Calculated properties

At the DFT-PBEsol level, Ag₇In₃(100) (C2/m, no. 12) (7.3 Å thick film) shows a density of states within about 0.2 eV of the Fermi level of 0.472 states/eV per atom. According to DFT (r2SCAN), Al₈N₂P₄SbAs (Amm2, no. 38) has a density of states within about 0.4 eV of the Fermi level of 0.042 states/eV per atom and an energy of mixing from Al4NP2As and Al4NP2Sb in the Pmm2 structure of 6.168 meV/atom. According to DFT (LDA), LaPb(001) (I4₁/amd, no. 141) (11.0 Å thick film) has a work function of 3.2 eV. According to HSE06+D3, MgSnAt₄ (C2/m, no. 12) has a calculated band gap of 2.1 eV. At the r2SCAN+rVV10 level, Rh substituting for Ca in scheelite-type CaMoO4 (I41/a) (1 in 8) shows a net spin moment of the cell of 3 μB and a largest spin moment on one atom of 2.347 μB. At the DFT-PBEsol level, Ga_{Au} (next to 6 Au, 6 La and 2 Sr) in SrLa₅Au₆ (C2/m, no. 12) (1 of 18 replaced) (remark: doubtful) shows a substitution energy of 0.4 eV. According to GW (G₀W₀@r2SCAN), Ir_{Ca} in titanite-type CaGe₂O₅ (C2/c, no. 15) (1 of 4 replaced) has a calculated widest gap near the Fermi level of 2.749 eV and a calculated gap between filled and empty levels of 2.749 eV. According to DFT (r2SCAN), Sr₂Pt₃AuSi₄ (P4̄m2, no. 115) has a density of states within about 0.4 eV of the Fermi level of 0.401 states/eV per atom. According to hybrid DFT (HSE06), Sc_{Sr} (site 1 of 2) in BaSr₂Cu (R3m, no. 160) (1 of 14 replaced) has a substitution energy of 0.9 eV. At the DFT (r2SCAN) level, a 2D slab of SnSeS shows a lattice constant a of 3.753 Å, a mean distance to the nearest neighbour of 2.625 Å, a height between the outermost atoms of 3.214 Å, a mean distance from S to its 3 nearest neighbours of 2.595 Å and a mean distance from Se to its 3 nearest neighbours of 2.697 Å. At the TASK level, HgCoC₄N₄S₄ (I4̄, no. 82) shows a largest spin moment on one atom of 2.683 μB. At the DFT (r2SCAN) level, Al₃GaC₃ (Pm, no. 6) shows an onset of strong absorption (10 per μm) of 3.632 eV, a reflectance at 589 nm of 24.61 %, a refractive index at 589 nm of 2.969, an extinction coefficient at 589 nm of 0.005, a refractive index at 193 nm of 2.377 and an extinction coefficient at 193 nm of 2.113. At the DFT (r2SCAN) level, Zr₂Ta₂MoC₅(010) (Imm2, no. 44) (6.8 Å thick film) shows a density of states within about 0.2 eV of the Fermi level of 0.310 states/eV per atom. At the vdW-DF-cx level, P_{N} (site 1 of 2) in In₃N₂As (P3m1, no. 156) (1 of 8 replaced) shows a density of states within about 0.4 eV of the Fermi level of 0.140 states/eV per atom. According to hybrid DFT (HSE06), Zr₃C(112̄0) (R3̄m, no. 166) (9.7 Å thick film) has a density of states within about 0.2 eV of the Fermi level of 0.864 states/eV per atom. According to DFT-PBEsol, ordered Hf₀.₂₅Zr₀.₇₅N (C2/m, no. 12) has a density of states within about 0.4 eV of the Fermi level of 0.315 states/eV per atom.